First-principles data

Within PET-MAD-S 1.6 (machine-learned potential), Mg₅HgS₃Te₃ [P3m1] is found to have a ΔHf of -1.09 eV atom⁻¹.
Within PET-OMat-S (machine-learned potential), Ta₂NbC₃ [P-6] is found to have a ΔHf of -0.15 eV atom⁻¹.
MnRuGa₃ [P-4c2] was studied in DFT-PBE, where its ΔHf equals -0.01 eV atom⁻¹.
Within r2SCAN+rVV10, Y₂Bi₂NCl [P3m1] is found to have a ΔHf of -0.90 eV atom⁻¹.
Ca2BiNbO6 [Amm2] was studied in MACE-MPA-0 (machine-learned potential), where its ΔHf equals -2.54 eV atom⁻¹.
Within DFT (LDA), Sn₂HfGeAs₄ [Cm] is found to have a ΔHf of 0.05 eV atom⁻¹.
Within DFT (LDA), SbScSeTe₂ [R3m] is found to have a ΔHf of -0.80 eV atom⁻¹.
LuLaSn₆ [P4/mmm] was studied in PBE+D3, where its ΔHf equals -0.44 eV atom⁻¹.
VCr₂Ta₃C₆ [P3] was studied in SevenNet-0 (machine-learned potential), where its ΔHf equals -0.02 eV atom⁻¹.
Within DFT-PBE, MgCr₄Se₈ [R3m] is found to have a ΔHf of -0.57 eV atom⁻¹.
Within DFT (LDA), HfWSSe3 [P3m1] (remark: doubtful: it includes the strain energy of another functional's geometry) is found to have a ΔHf of -0.91 eV atom⁻¹.
Ru₃Rh [P-6m2] was studied in PET-MAD-S 1.6 (machine-learned potential), where its ΔHf equals 0.00 eV atom⁻¹.